* SrPt4ZnSb (P-1), neutral Pt interstitial, 42-atom cell: SOGGA DOS within ~0.4 eV of E$_{F}$ 0.335 states/eV per atom
* Rb2NiSb2, (100) film, about 7 Å thick (on the ordered crystal's own axes), with Bi for the outermost Sb: HSE calculated E$_{gap}$ 1.0 eV
* Hf4ZnAlN2 (P-6m2), (11-20) surface, 8.0 Å film: r²SCAN+SOC DOS within ~0.2 eV of E$_{F}$ 0.534 states/eV per atom
* rhombohedral La$_{2}$Rh$_{3}$Zn (R$\bar{3}$m, No. 166), substitutional In on the Zn site, 1 out of 4: optB88-vdW (remark: doubtful: it includes the strain energy of another functional's geometry) substitutional energy 0.1 eV
* orthorhombic Mo$_{11}$V (001) surface (Immm, No. 71), 19.8 Å thick film: LDA DOS within ~0.2 eV of E$_{F}$ 0.704 states/eV per atom
* monoclinic AgO$_{3}$Sb (C2/m, No. 12): HSE calculated widest band gap in the vicinity of the Fermi level 1.911 eV, calculated energy gap between occupied and unoccupied states 1.911 eV; vs experiment: AgO3Sb (phase not stated): band gap = 2.4 eV
* triclinic K$_{3}$Na$_{3}$Pt$_{3}$SbTe$_{5}$ (P1, No. 1), far configuration: TM (remark: doubtful: it includes the strain energy of another functional's geometry) pair interaction energy (negative = attractive) 0.003 eV
* Ca3Mg4Sc (P4/mmm): r²SCAN+D3(BJ) formation energy from the elements -0.1 eV per atom